{"compound": "beta-Ga2O3", "space_group": "C2/m", "system": "Zn on Ga's site, charge +1, spin 1, on the Ga site with 4 O at a mean 1.84 Å, about Cs symmetry, nucleus: O with 2 Ga at 1.91 to 2.04 Å and 1 Zn at 2.01 Å, with the most spin, mean of 2 alike", "method": "HSE06", "smallest-magnitude principal value of the ¹⁷O hyperfine tensor [MHz]": 20.2, "intermediate-magnitude principal value of the ¹⁷O hyperfine tensor [MHz]": 20.4, "¹⁷O A-tensor eigenvalue of largest magnitude [MHz]": -146, "core spin-polarisation contribution to A_iso(¹⁷O) [MHz]": 47.8}
{"compound": "reaction Ru(C2H5)Cp(CO)2* → Ru(cyclo[CCHCHCHCH])(C2H5)(CO)2* + H* on Ru(10-15)", "method": "harmonic transition-state theory on rev-vdW-DF2", "remark": "this method missed its lab check on barriers", "log₁₀ of the forward rate constant kf (s⁻¹) at 200 °C": 9.5, "log₁₀ of the forward rate constant kf (s⁻¹) at 300 °C": 10.1, "log₁₀ of the forward rate constant kf (s⁻¹) at 400 °C": 10.4, "common logarithm of the rate constant of the back reaction in s⁻¹ per site, at 300 °C and unit coverages": -5.5, "log10 of the fraction of gas-phase collisions with the surface that lead to reaction at 300 °C": 0.0}
{"compound": "one K atom on free-standing monolayer 1T-PtSe2 with two Se vacancies, one in each face and as close as they can be", "method": "RPBE on r2SCAN+rVV10 geometries", "remark": "the same calculation in r2SCAN+rVV10 missed its lab check", "E_bind at the most favourable binding site, free-atom reference, positive when bound [eV]": 2.43, "saddle-point energy for permeation relative to the free atom [eV]": 0.29, "relative energy of the deepest site (zero: adatom on pristine sheet) [eV]": -0.99, "relative energy of the pass-through transition state (zero: adatom on pristine sheet) [eV]": 1.73}
{"compound": "excess Na atom in non-crystalline InGaZnO4", "system": "charge state q = +1, arithmetic mean over cells", "method": "HSE06 on r2SCAN geometries", "remark": "not checked against measurements; a learned potential made the glass", "energy barrier to migrate 10 Å from the most stable site [eV]": 2.08}
{"compound": "bulk ZnCl2", "space_group": "Pna21", "system": "etch reaction ZnCl2(s) + 2 N2H4(g) → ZnCl2(N2H4)2(g)", "method": "HSE06-D3(BJ)//r2SCAN+rVV10", "remark": "only r2SCAN+rVV10 has a lab check's verdict", "energy of the overall reaction per atom removed [eV]": -0.38}
{"compound": "H-covered 4H-SiC(0001) with bilayer steps", "system": "reaction SiH2(g) + H* → SiH3* (insertion in a surface bond) at a surface C atom at a step's edge, 2.62 nm² cell", "method": "HSE06-D3(BJ)//r2SCAN+rVV10", "remark": "not checked against measurements; a barrierless path may exist; a structure isn't fully relaxed", "transition state energy with respect to the isolated reactants [eV]": 0.29}
{"compound": "bare Mo(110) surface", "system": "reaction MoCl5 → MoCl4* + Cl* at a full inhibitor layer of butyl(dimethylamino)dimethylsilane (bound by SiMe2(nBu)(NMe2) → SiC8H20N* + ½ H2; 2.0 per nm²), less one molecule per cell,, cell footprint 1.54 nm²", "method": "rev-vdW-DF2//r2SCAN+rVV10", "remark": "not checked against measurements; from a constrained structure, not a true saddle; its electronic state is in doubt", "TS energy relative to separated reactants [eV]": -6.18, "ΔE‡ (from the adsorbed state) [eV]": 0.07}
{"compound": "the reaction CHOH* → HCO* + H* on Si-terminated IrSi(011) (axes b < a < c)", "method": "harmonic transition-state theory on RPBE//rev-vdW-DF2", "log₁₀ of the forward rate constant kf (s⁻¹) at 200 °C": 6.2, "log₁₀ of the forward rate constant kf (s⁻¹) at 300 °C": 7.3, "log₁₀ of the forward rate constant kf (s⁻¹) at 400 °C": 8.0, "common logarithm of the rate constant of the back reaction in s⁻¹ per site, at 300 °C and unit coverages": 0.8}
{"compound": "fluorinated wurtzite ZnO(10-10), with 11.9 F per nm²", "system": "reaction Zn(PEt3)2* + 2 F* → Zn vacancy + ZnF2(PEt3)2(g) at a top Zn atom (originally bonded to 4 F and 1 O), 1.34 nm² cell", "method": "HSE06-D3(BJ)//r2SCAN+rVV10", "remark": "not checked against measurements; a state may be metastable; crowded by its periodic images; the surface is metastable, as it has a lower form", "ΔE_des of the etch product [eV]": 3.60}
{"compound": "amorphous InGaZnO4 of low density (5.24 g/cm³)", "system": "O atom (bonded to 3 In at 2.05 to 2.13 Å), defect-free, quenched sample 8", "method": "HSE06 on r2SCAN geometries", "remark": "such values missed their lab check; a learned potential made the glass", "¹⁷O QCC (C_Q) [MHz]": 5.98}
{"compound": "gaseous SiFClBr", "system": "name: bromochlorofluorosilyl radical", "method": "B2GP-PLYP-D3(BJ)//ωB97X-D3(BJ)", "adiabatic ionization potential [eV]": 8.00}
{"compound": "substitutional Al at a top-layer Co site of the Co/Si-terminated CoSi2(110) surface", "method": "rev-vdW-DF2", "remark": "this method missed its lab check on pure metals", "E_f(Al_Co) vs. solid Al and FM bulk Co [eV]": 0.60, "seg. energy (ref. like site at depth 3.8 Å, negative favors this site) [eV]": -1.77}
{"compound": "rhombohedral Bi3Se4", "space_group": "R-3m", "system": "crystal structure from r2SCAN", "method": "HSE06", "remark": "without dispersion, so weakly bound layers or chains may lie too far apart", "(ρ₀λ)_a, constant mean free path [×10⁻¹⁶ Ω m²]": 25.1, "(ρ₀λ)_c, constant mean free path [×10⁻¹⁶ Ω m²]": 130, "ratio λ/⟨σ⟩ of mean free path to direction-averaged conductivity (constant λ) [×10⁻¹⁶ Ω m²]": 34.4}
{"compound": "a (001) superlattice of perovskite SrTiO3 and BaTiO3", "system": "1 and 3 cation planes in turn, stress-free, space group Cm, pseudocubic axes a ≤ b, single domain at 0 K and fixed strain", "method": "LDA", "remark": "the same calculation in r2SCAN+rVV10 missed its lab check; seems to include a switch that may be irreversible; the cell is polar, so this may be a frozen ferroelectric's response; omits the quantum motion that keeps real SrTiO3 non-polar", "out-of-plane dielectric constant between fields of ±1 MV/cm": 252, "polarization induced by 1 MV/cm (normal to the layers, in the stiffer sense) [μC/cm²]": 7.50, "energy density stored at 1 MV/cm (normal to the layers, in the stiffer sense) [J/cm³]": 3.26, "polarization induced by 1 MV/cm (normal to the layers, in the softer sense) [μC/cm²]": 36.97, "energy density stored at 1 MV/cm (normal to the layers, in the softer sense) [J/cm³]": 2.90}
{"compound": "bare Si(100), with buckled dimers (p(2×2))", "system": "O atom (bonded to N) of intact adsorbed N2O, coverage 0.85 per nm²", "method": "PBEsol ΔSCF on r2SCAN+rVV10 geometries", "remark": "not checked against measurements; at best metastable, as a reacted form is lower; less sure, as electrons probably drifted into a level that the hole pulls down", "O 1s BE shift (reference: O attached to N in N2O vapor) [eV]": -5.89}
{"compound": "the transition state in the aqueous cleavage of the Si-Si bond of SiH2(OH)-SiH2BH3⁻ (a cluster model of boron-doped silicon) by water", "system": "3 further explicit waters, in pure water, direct path with no adduct; at this point: Si-O forms, Si-Si breaks and 4 H transfers", "method": "ωB97M-V/SMD//B3LYP-D4", "Wiberg bond index of the Si–Si bond to the leaving group": 0.31, "IAO partial charge of the central Si [e]": 1.22, "intrinsic atomic orbital (IAO) charge of the departing silicon [e]": -0.22, "Si-O WBO (bond being formed)": 0.69}
{"compound": "monoclinic ZrO2", "space_group": "P2_1/c", "system": "mercury replacing zirconium, ground-state configuration in each charge state", "method": "HSE06", "remark": "not checked against measurements", "V_rel (q = -2, EF = VBM) [Å³]": 9.3, "relaxation volume in charge state -2 with the Fermi level at the conduction band minimum [Å³]": 10.4, "linear strain dependence of the formation energy under in-plane biaxial tension on (001), defect charge -2, Fermi level pinned at the valence band edge [meV/%]": -250, "dE_f/dε (uniaxial stress ∥ [100], tensile ε > 0, q = -2, EF = E_VBM) [meV/%]": -112}
{"compound": "HfO2 (polar orthorhombic, No. 29) doped with Nb on 12.5% of cation sites and N on 6.25% of anion sites", "system": "cell relaxed to zero stress, single Hf28Nb4O60N4 SQS, all units switched together via the tetragonal structure", "method": "r2SCAN+rVV10", "remark": "the tetragonal structure is distorted", "average relative displacement of anions and cations on polarization reversal [angstrom]": 0.573, "path-averaged dynamical charge of the anion [e]": -1.96}
{"compound": "gas-phase dissociative ionization e⁻ + SnCp(OH) → Sn(OH)⁺ + Cp + 2 e⁻", "method": "ωB97M-V//ωB97X-D3(BJ)", "remark": "not checked against measurements", "0 K thermochemical threshold energy [eV]": 9.32}
{"compound": "cubic Ir", "space_group": "Fm-3m", "system": "B–vacancy complex, B coordinated by 5 Ir", "method": "PBEsol on rescaled r2SCAN geometries", "remark": "not checked against measurements", "Eb of interstitial B to the vacancy (no ZPE, Eb > 0 for attraction) [eV]": 1.23, "Eb(B–vacancy) for interstitial B (positive = bound, incl. r²SCAN ZPE) [eV]": 1.26}
{"compound": "second transition state in the aqueous cleavage of the Si-N bond of Si(NHSiH3)2F-NHSiH3 (a cluster model of silicon nitride) by two HF", "system": "3 further explicit waters, etchant at 1 mol/L, its parts already together, associative path; at this point: Si-N breaks", "method": "ωB97M-V/SMD//B3LYP-D4", "Wiberg bond index of the Si–N bond to the leaving group": 0.15, "IAO partial charge of the central Si [e]": 1.91, "intrinsic atomic orbital (IAO) charge of the departing nitrogen [e]": -0.98}
{"compound": "gas-phase formation of Zn(C2H5)(SiH3) and SiH3CH2CH3 from Zn(C2H5)2 and Si2H6 by silylation", "method": "transition-state theory with Eckart tunneling on ωB97M-V//ωB97X-D3(BJ)", "remark": "not checked against measurements", "base-10 logarithm of the limiting high-pressure rate constant k∞ in cm³ molecule⁻¹ s⁻¹ at 100 °C": -34.4, "base-10 logarithm of the limiting high-pressure rate constant k∞ in cm³ molecule⁻¹ s⁻¹ at 200 °C": -30.3, "base-10 logarithm of the limiting high-pressure rate constant k∞ in cm³ molecule⁻¹ s⁻¹ at 300 °C": -27.6, "base-10 logarithm of the limiting high-pressure rate constant k∞ in cm³ molecule⁻¹ s⁻¹ at 400 °C": -25.7}
{"compound": "OH-terminated amorphous SiO2 (4.1 OH nm⁻²)", "system": "band of the C-C stretch of CH bonded to two C (mixed with the bend of CH bonded to two C; the 2nd highest in wavenumber of 4 such; one mode per cell) at the reacting site after the step O-H* + SiPh(OMe)3 → O-SiPh(OMe)2* + MeOH, cell covering 1.5 square nanometres", "method": "r2SCAN+rVV10", "remark": "not checked against measurements; one small patch, and a learned potential made the glass; the product may have lower forms", "IIR per cell (E ⊥ surface) [km/mol]": 0.1}
{"compound": "amorphous In-Ga-Zn-O (In:Ga:Zn = 4:1:1)", "system": "O atom (neighbours In at 2.00 Å (which has 5 O), In at 2.06 Å (6 O), In at 2.19 Å (5 O)), quenched structure 3, no defects, broadening of 1 eV, energy axis shifted so the ZnO peak matches experiment", "method": "LAK with a full core hole on r2SCAN geometries", "remark": "such values missed their lab check; a learned potential made the glass", "O K-edge onset energy (σ = 0.25 Mb) [eV]": 531.02, "O K-edge XAS centroid (528–548 eV) [eV]": 538.50, "O K-edge NEXAFS peak position (1st of 5) [eV]": 532.5, "absorption peak position E_peak at the O K edge (peak 2 of 5) [eV]": 535.9, "hν at O K-edge XAS peak 3 of 5 [eV]": 539.3, "E_peak (O K-edge XAS, peak 4 of 5) [eV]": 542.6}
{"compound": "β-Si3N4(0001) slab with surface densities of 6.0 nm⁻² for Cl and 6.0 nm⁻² for NH", "system": "butanethiol adsorbed, cell footprint 1.50 nm²", "method": "r2SCAN+rVV10", "minimum H(molecule)–Cl(surface) distance [angstrom]": 2.80, "Q_Bader(adsorbate) [e]": 0.00}
{"compound": "adsorbed F atom on NiAl(110) with mixed Al–Ni termination", "system": "F at its most stable site, 1.4 atoms/nm²", "method": "rev-vdW-DF2", "remark": "has an imaginary mode, so a lower structure may lie near", "imaginary vibrational frequency of F in the fixed host (lowest of three modes) [cm⁻¹]": 102, "imaginary vibrational frequency of F in the fixed host (middle of three modes) [cm⁻¹]": 46, "frozen-host frequency of the hardest of the three vibrational modes of the fluorine atom [cm^-1]": 554}
{"compound": "4-layer stack of H-MoTe2 in AbA BcB CaC AbA stacking", "system": "stacking order: bottom → top, anions: uppercase, applied field: D/ε0 out of plane, positive direction: up, geometry: fixed", "method": "r2SCAN+rVV10", "remark": "not checked against measurements", "computed Eg (E_ext = 2 V/nm) [eV]": 0.521}
{"compound": "gas-phase ion-pair formation e⁻ + Rh(C4H6) → Rh⁻ + 1,3-C4H6⁺ + e⁻", "system": "ligand: butadiene", "method": "ωB97M-V//ωB97X-D3(BJ)", "remark": "not checked against measurements; an atom's spin-orbit lowering may be too small", "0 K thermochemical threshold energy [eV]": 9.85}
{"compound": "anatase TiO2 with 1 Zr for Ti in 8 formula units", "system": "(101) film at +2% biaxial strain, space group P1, the ideal anatase cell's axes, single domain at 0 K and fixed strain", "method": "PBEsol", "remark": "the same calculation in r2SCAN+rVV10 missed its lab check; the cell is polar, so this may be a frozen ferroelectric's response", "effective out-of-plane k value over ±1 MV/cm": 56.9, "out-of-plane polarization change ΔP⊥ under a field of 1 MV/cm applied in the stiffer sense [μC/cm²]": 4.87, "out-of-plane energy storage density at 1 MV/cm (stiffer polarity) [J/cm³]": 2.38}
{"compound": "a single Cu adatom on Co(0001) under 1.5% of biaxial tension", "method": "transition-state theory on RPBE", "remark": "not checked against measurements; only a scale, as the barrier is under 3 kT", "rate constant k_hop(25 °C) per path, easiest direction [s⁻¹]": 1.3e+11, "rate constant k_hop(100 °C) per path, easiest direction [s⁻¹]": 2.2e+11, "rate constant k_hop(250 °C) per path, easiest direction [s⁻¹]": 4e+11, "rate constant k_hop(400 °C) per path, easiest direction [s⁻¹]": 5.5e+11}
{"compound": "aqueous-phase [Co(C6H5N3)(H2O)5]3+", "system": "octahedral, singlet, ligand bound by 1 ring N, protonated at ring N; ligand, in any protonation state: benzotriazole", "method": "ωB97M-V/SMD//B3LYP-D4 with no outer waters", "Wiberg bond order of the Co–N(ring) bond": 0.47, "minimum Co–water Wiberg bond order": 0.31, "maximum cobalt–water bond order (Wiberg)": 0.36}
{"compound": "non-crystalline In-Ga oxide of metal composition In:Ga = 1:2", "system": "O atom (bonded to 3 Ga; to 1 In and 2 Ga without the defect; 2.35 Å from the defect) at an O vacancy holding one H (charge +1; as H on metal; the missing O was bonded to 4 Ga; nearest metals Ga at 1.8 Å, Ga at 2.0 Å, Ga at 2.2 Å, Ga at 2.2 Å and Ga at 3.3 Å)", "method": "r²SCAN", "remark": "not checked against measurements; a learned potential made the glass; without the cell's charged background, about 0.2 eV higher per unit of positive charge; with the core hole its sign may differ", "O 1s binding energy shift in the initial-state approximation, relative to the O mean in the pristine film [eV]": 0.19, "ΔEB(O 1s, initial state) with respect to the same site in the defect-free cell [eV]": 0.15}